Computed values

Calculations on the gas-phase oxidative addition RhCp + HBr → RhHCpBr with ωB97X-D3(BJ) yield a Hirshfeld atomic charge q(Rh) in the product of 0.29 e.
Calculations on In2O3 (Ia-3) with Nb on 1.56% of the In sites (4.8×10²⁰ cm⁻³) (periodic array of neutral dopants, site beside 6 O, at the undoped r2SCAN lattice, site symmetry 2, no spin-orbit coupling) with LAK on r2SCAN geometries (remark: not checked against measurements) yield a doping-induced valence band edge shift (aligned at the host cores) of -0.033 eV, a spectral weight retained by the valence band edge of 92 %, a Nb-projected weight of the valence-band edge of 0.0 %, a ΔEC on doping (host-core aligned) of 0.003 eV, a fraction of spectral weight preserved at the conduction band edge of 99 % and a Nb character of the CBM of 0.3 %.
Calculations on polar orthorhombic (Pca21) Hf0.25Zr0.75O2 with Sr on 3.12% of the cation sites and compensating vacancies on 1.56% of the O sites (stress-free, one quasi-random Zr24Hf7SrO63 cell, uniform polarization reversal with oxygen crossing the cation planes, through Pbcm) with HSE06 on r2SCAN+rVV10 geometries yield a computed energy band gap (at the transition state) of 4.80 eV.
Calculations on substitutional strontium on the hafnium site in monoclinic HfO2 (P2_1/c, No. 14) (charge -1, spin 1/2, about C1 symmetry, nucleus: Hf with 7 O at 2.04 to 2.23 Å, 6.77 Å from the atom with the most spin) with PBEsol on HSE06 geometries (remark: this charge is never the stable one; the isotropic part lacks core polarization) yield a ¹⁷⁷Hf isotropic hyperfine parameter a_iso of 2.98 MHz and a ¹⁷⁷Hf anisotropic hyperfine parameter b (A∥ = a + 2b) of 0.45 MHz.
With TASK, we obtain for O interstitial defect in the vicinity of the monoclinic HfO2(001)/a-SiO2 interface (0.3 Å into the monoclinic HfO2 from interface 2, bonded to 2 Si at charge +2, bonded to 2 Si at charge -2) (remark: one site in one model; the defect moves or rebonds away from this site; its depth differs with its charge; the same calculation in HSE06 missed its lab check) an Et − EV (+2/+1, m-HfO2) of 0.25 eV and an Et − EV (+1/0, m-HfO2) of 0.85 eV.
Calculations on substitutional osmium on the titanium site in rutile TiO2 (P4_2/mnm, No. 136) (net spin moment: 1 μB for charge -1, 0 μB for charge -2) with HSE06 + one-dimensional multiphonon theory (remark: the spin is unsure; depends on the cell's size; other routes probably dominate; such values missed their lab check badly, and real capture can be far faster) yield an electron capture cross-section σn at 300 K via direct multiphonon emission, defect charge q = -1 before capture of 1.5e-17 cm², an electron capture cross-section σn at 150 K via direct multiphonon emission, defect charge q = -1 before capture of 2.2e-17 cm², an electron capture cross-section σn at 450 K via direct multiphonon emission, defect charge q = -1 before capture of 1.1e-17 cm², a direct multiphonon electron capture coefficient at 300 K for the defect in charge state -1 of 1.8e-10 cm³/s and an activation energy of the electron capture cross-section near 300 K, charge state -1 of -0.02 eV.
Calculations on O on P's site next to interstitial H in zinc-blende InP (F-43m) (charge +1, spin 1/2, about C3v symmetry, nucleus: In with 1 O at 2.39 Å, 3 P at 2.52 to 2.55 Å and 1 H at 2.70 Å, 2.7 Å from the atom with the most spin, mean of 3 alike) with DD-PBE0 on HSE06 geometries (remark: this charge is never the stable one; the isotropic part lacks core polarization) yield a Fermi contact hyperfine parameter a of ¹¹⁵In of 43.8 MHz and a ¹¹⁵In anisotropic HF coupling A_aniso (A∥ = A_iso + 2A_aniso) of 11.6 MHz.
With rev-vdW-DF2//r2SCAN+rVV10, we obtain for the etch step (*Ge)(*GeH)2Ge• + FNO(g) → (*Ge)(*GeH)2GeF + NO(g) (the dangling bond taking F from FNO) on slab of Ge(110) whose top-layer atoms are each capped with one H (1.36 nm² slab model) (remark: not checked against measurements) an E(separated products) − E(separated reactants) of -1.65 eV, an energy of reaction from infinitely separated reactants to surface-bound products prior to desorption of -1.78 eV and a desorption energy of the gas-phase product of 0.12 eV.
With DFT (r2SCAN), we obtain for a Ga atom (with a share of the trapped electrons; neighbours O at 1.87, 1.88 and 1.91 Å; nearest metal Ga at 2.38 Å; 4.16 Å from the defect) at interstitial H (charge -1; as a hydroxyl; nearest metals Ga at 2.6 Å, Ga at 2.6 Å, Ga at 2.8 Å, Ga at 2.8 Å and In at 3.0 Å) in amorphous InGaO_x (In/Ga = 1/5) (remark: a learned potential made the glass; the structure isn't a minimum in HSE06; metals trap two of the electrons, and in HSE06 such forms are almost never as stable as charge +1; includes a lasting rearrangement of the glass) a Δns in the atomic sphere relative to the same atom without the defect of 0.12.
With ωB97M-V/SMD//B3LYP-D4, we obtain for the second intermediate in the aqueous cleavage of the Si-N bond of Si(OSiH3)(NH2)2-NHSiH3 (a cluster model of silicon oxynitride) by H2F3⁻ (3 further explicit waters, etchant at 1 mol/L, associative path; at this point: adduct) a bond order (Wiberg) of the Si–N linkage to the departing fragment of 0.82, an IAO charge on the central Si atom of 1.83 e, an IAO-derived partial atomic charge on the N being displaced of -1.17 e and a bond order (Wiberg) of the new Si–F linkage of 0.48.
Calculations on interstitial Li in Ni2Si (Pnma) with DFT (r2SCAN) (remark: not checked against measurements) yield a solution energy of Li relative to bulk Li of 2.77 eV.
Calculations on substitutional zirconium on the silicon site paired with substitutional arsenic on the silicon site in α-quartz SiO2 (P3_221, No. 154) (charge 0, spin 1/2, about C1 symmetry, nucleus: As with 4 O at 1.72 to 1.86 Å, part of the defect and with the most spin) with hybrid DFT (HSE06) (remark: this charge is never the stable one; the isotropic part lacks core polarization; in a test radical the isotropic part was over 25% off the all-electron value) yield a ⁷⁵As principal hyperfine coupling constant of smallest magnitude of 3890 MHz, an intermediate-magnitude principal value of the ⁷⁵As hyperfine tensor of 3928 MHz and a principal HFCC A(⁷⁵As), greatest in magnitude of 4226 MHz.